crystal & case & functional & remark & result \\
\hline
amorphous InGaZnO4 (cooled at 3 K/ps) & In atom (bonded to 5 O; to 6 O without the defect; 2.72 Å from the defect) at interstitial H (charge -1; as a hydroxyl; nearest metals Zn at 2.3 Å, Zn at 2.6 Å, Zn at 2.6 Å, In at 2.7 Å and Zn at 2.9 Å) & DFT-r2SCAN & such values missed their lab check, which had only other elements; a learned potential made the glass; metals trap two of the electrons, and in HSE06 such forms are almost never as stable as charge +1; includes a lasting rearrangement of the glass; the sign means little, as η is near 1 & quadrupole coupling constant C_Q of ¹¹⁵In 152 MHz; EFG asymmetry parameter η 0.91 \\
amorphous In2O3 & In atom (bonded to 5 O; to 6 O without the defect; 3.97 Å from the defect) at interstitial H (charge -1; as H on metal; nearest metals In at 1.9 Å, In at 2.0 Å, In at 2.8 Å, In at 2.8 Å and In at 3.1 Å) & DFT-r2SCAN & such values missed their lab check, which had only other elements; a learned potential made the glass; usually not the lowest form at this charge; includes a lasting rearrangement of the glass & quadrupole coupling constant C_Q of ¹¹⁵In -226 MHz; EFG asymmetry parameter η 0.43 \\
amorphous In-Ga-Zn-O (In:Ga:Zn = 10:1:1) & In atom (bonded to 6 O; 2.82 Å from the defect) at interstitial H (charge +1; as a hydroxyl; nearest metals Zn at 2.2 Å, In at 2.6 Å, In at 2.7 Å, In at 2.8 Å and In at 2.9 Å) & DFT-r2SCAN & such values missed their lab check, which had only other elements; a learned potential made the glass & quadrupole coupling constant C_Q of ¹¹⁵In -254 MHz; EFG asymmetry parameter η 0.63 \\
amorphous In-Ga-Zn oxide (In:Ga:Zn = 1:1:2) & In atom (with a share of the trapped electrons; neighbours O at 2.11, 2.15, 2.42 and 2.63 Å; nearest metal Zn at 2.56 Å; 1.63 Å from the defect) at an O vacancy (charge 0; the missing O was bonded to 1 In and 3 Zn; nearest metals In at 1.6 Å, Zn at 1.8 Å, Zn at 2.3 Å, Zn at 2.4 Å and Ga at 3.6 Å) & HSE06 on r²SCAN geometries & such values missed their lab check, which had only other elements; a learned potential made the glass; the sign means little, as η is near 1 & quadrupole coupling constant C_Q of ¹¹⁵In 359 MHz; EFG asymmetry parameter η 0.94 \\
amorphous In-Zn oxide (In:Zn = 5:1) & In atom (with a share of the trapped electrons; neighbours O at 2.10, 2.19, 2.32, 2.34 and 2.47 Å; nearest metal In at 2.84 Å; 2.22 Å from the defect) at an O vacancy (charge 0; the missing O was bonded to 4 In; nearest metals In at 2.1 Å, In at 2.2 Å, In at 2.6 Å, In at 2.7 Å and Zn at 3.3 Å) & DFT-r2SCAN & such values missed their lab check, which had only other elements; a learned potential made the glass; the structure isn't a minimum in HSE06 & quadrupole coupling constant C_Q of ¹¹⁵In -256 MHz; EFG asymmetry parameter η 0.86 \\
amorphous In-Ga-Zn oxide (In:Ga:Zn = 3:2:1) & In atom (bonded to 6 O at 2.08 to 2.42 Å), defect-free, quenched sample 1 & DFT-r2SCAN & such values missed their lab check, which had only other elements; a learned potential made the glass & quadrupole coupling constant C_Q of ¹¹⁵In -166 MHz; EFG asymmetry parameter η 0.44 \\
amorphous In-Ga-Zn-O (In:Ga:Zn = 4:1:1) & In atom (bonded to 6 O; to 5 O without the defect; 3.60 Å from the defect) at an O vacancy (charge +2; the missing O was bonded to 2 In, 1 Ga and 1 Zn; nearest metals Ga at 2.3 Å, In at 2.3 Å, In at 2.5 Å, Zn at 2.7 Å and In at 3.6 Å) & LAK on r²SCAN geometries & such values missed their lab check, which had only other elements; a learned potential made the glass; includes a lasting rearrangement of the glass & quadrupole coupling constant C_Q of ¹¹⁵In -169 MHz \\
amorphous In-Ga-Zn-O (In:Ga:Zn = 5:1:3) & In atom (with a share of the trapped electrons; neighbours O at 2.12, 2.14 and 2.30 Å; nearest metal Ga at 2.71 Å; 2.6 Å from the defect) at an O vacancy holding one H (charge -1; as H on metal; the missing O was bonded to 1 Ga and 2 Zn; nearest metals Zn at 2.0 Å, Zn at 2.0 Å, Ga at 2.1 Å, In at 2.6 Å and Ga at 3.3 Å) & LAK on r²SCAN geometries & such values missed their lab check, which had only other elements; a learned potential made the glass; metals trap two of the electrons, and in HSE06 such forms are almost never as stable as charge +1 & quadrupole coupling constant C_Q of ¹¹⁵In 369 MHz; EFG asymmetry parameter η 0.82 \\
amorphous In-Ga-Zn-O (In:Ga:Zn = 3:1:2) & In atom (with a share of the trapped electrons; neighbours O at 2.15, 2.15, 2.20 and 2.54 Å; nearest metal Ga at 2.84 Å; 1.81 Å from the defect) at an O vacancy (charge 0; the missing O was bonded to 2 In and 1 Ga; nearest metals Ga at 1.5 Å, In at 1.8 Å, In at 2.5 Å, Ga at 3.4 Å and Zn at 3.5 Å) & DFT-r2SCAN & such values missed their lab check, which had only other elements; a learned potential made the glass & quadrupole coupling constant C_Q of ¹¹⁵In -273 MHz; EFG asymmetry parameter η 0.69 \\
amorphous In-Ga-Zn-O (In:Ga:Zn = 2:1:2) & In atom (bonded to 5 O; 3.06 Å from the defect) at an O vacancy (charge +2; the missing O was bonded to 2 In and 1 Zn; nearest metals In at 2.3 Å, In at 2.4 Å, Zn at 2.8 Å, In at 2.8 Å and In at 3.1 Å) & LAK on r²SCAN geometries & such values missed their lab check, which had only other elements; a learned potential made the glass & quadrupole coupling constant C_Q of ¹¹⁵In -228 MHz \\
amorphous In-Ga-O with In:Ga = 2:1 & In atom (bonded to 6 O; 2.99 Å from the defect) at interstitial H (charge -1; as a hydroxyl; nearest metals Ga at 2.3 Å, In at 2.6 Å, Ga at 2.7 Å, In at 3.0 Å and Ga at 3.5 Å) & HSE06 on r²SCAN geometries & such values missed their lab check, which had only other elements; a learned potential made the glass; it may ionize in a larger cell; metals trap two of the electrons, and in HSE06 such forms are almost never as stable as charge +1; includes a lasting rearrangement of the glass & quadrupole coupling constant C_Q of ¹¹⁵In 236 MHz \\
amorphous In-Ga-Zn-O (In:Ga:Zn = 4:2:3) & In atom (bonded to 5 O; to 6 O without the defect; 3.82 Å from the defect) at an O vacancy (charge +2; the missing O was bonded to 2 In, 1 Ga and 1 Zn; nearest metals Zn at 2.0 Å, In at 2.3 Å, In at 2.4 Å, Ga at 2.5 Å and Ga at 2.7 Å) & LAK on r²SCAN geometries & such values missed their lab check, which had only other elements; a learned potential made the glass & quadrupole coupling constant C_Q of ¹¹⁵In 266 MHz \\
amorphous In-Ga-Zn-O (In:Ga:Zn = 2:2:1) & In atom (bonded to 6 O; to 5 O without the defect; 2.64 Å from the defect) at interstitial H (charge -1; as a hydroxyl; nearest metals Ga at 2.4 Å, In at 2.6 Å, In at 2.6 Å, In at 2.6 Å and In at 2.9 Å) & DFT-r2SCAN & such values missed their lab check, which had only other elements; a learned potential made the glass; it may ionize in a larger cell; metals trap two of the electrons, and in HSE06 such forms are almost never as stable as charge +1 & quadrupole coupling constant C_Q of ¹¹⁵In 195 MHz; EFG asymmetry parameter η 0.21 \\
amorphous In-Ga-Zn-O (In:Ga:Zn = 3:1:1) & In atom (with a share of the trapped electrons; neighbours O at 2.06, 2.27, 2.27 and 2.65 Å; nearest metal Ga at 2.91 Å; 3.59 Å from the defect) at interstitial H (charge -1; as a hydroxyl; nearest metals Ga at 2.4 Å, Zn at 2.7 Å, Ga at 2.8 Å, Zn at 2.8 Å and Zn at 3.0 Å) & HSE06 on r²SCAN geometries & such values missed their lab check, which had only other elements; a learned potential made the glass; it may ionize in a larger cell; metals trap two of the electrons, and in HSE06 such forms are almost never as stable as charge +1; includes a lasting rearrangement of the glass & quadrupole coupling constant C_Q of ¹¹⁵In -422 MHz; EFG asymmetry parameter η 0.26 \\
amorphous In-Ga-Zn oxide (In:Ga:Zn = 1:4:1) & In atom (bonded to 5 O at 2.04 to 2.22 Å), defect-free, quenched sample 2 & HSE06 on r²SCAN geometries & such values missed their lab check, which had only other elements; a learned potential made the glass & quadrupole coupling constant C_Q of ¹¹⁵In -272 MHz \\
amorphous In-Ga-Zn oxide (In:Ga:Zn = 1:3:6) & In atom (bonded to 5 O; 2.67 Å from the defect) at an O vacancy holding two H (charge +2; as one H on metal and a hydroxyl; the missing O was bonded to 1 Ga and 3 Zn; nearest metals Ga at 1.8 Å, Zn at 2.1 Å, Zn at 2.3 Å, Zn at 2.8 Å and Zn at 3.3 Å) & LAK on r²SCAN geometries & such values missed their lab check, which had only other elements; a learned potential made the glass; the structure isn't a minimum in HSE06 & quadrupole coupling constant C_Q of ¹¹⁵In 180 MHz \\
amorphous In-Zn-O with In:Zn = 1:1 & In atom (bonded to 5 O at 2.07 to 2.27 Å), quenched structure 1, no defects & r²SCAN with semicore states & such values missed their lab check, which had only other elements; a learned potential made the glass & quadrupole coupling constant C_Q of ¹¹⁵In 427 MHz \\
amorphous In-Ga-Zn-O (In:Ga:Zn = 2:1:1) & In atom (bonded to 6 O at 2.08 to 2.47 Å), quenched structure 3, no defects & r²SCAN with semicore states & such values missed their lab check, which had only other elements; a learned potential made the glass; the sign means little, as η is near 1 & quadrupole coupling constant C_Q of ¹¹⁵In -245 MHz \\
amorphous In-Ga-Zn-O (In:Ga:Zn = 1:3:2) & In atom (bonded to 5 O at 2.05 to 2.32 Å), quenched structure 5, no defects & HSE06 on r²SCAN geometries & such values missed their lab check, which had only other elements; a learned potential made the glass & quadrupole coupling constant C_Q of ¹¹⁵In 266 MHz \\
amorphous In-Ga-Zn oxide (In:Ga:Zn = 1:1:4) & In atom (bonded to 5 O; 3.79 Å from the defect) at an O vacancy holding one H (charge -1; as H on metal; the missing O was bonded to 2 Ga and 1 Zn; nearest metals Ga at 1.8 Å, Zn at 1.9 Å, Ga at 2.7 Å, Ga at 3.1 Å and Ga at 3.4 Å) & LAK on r²SCAN geometries & such values missed their lab check, which had only other elements; a learned potential made the glass; it may ionize in a larger cell; metals trap two of the electrons, and in HSE06 such forms are almost never as stable as charge +1 & quadrupole coupling constant C_Q of ¹¹⁵In 210 MHz \\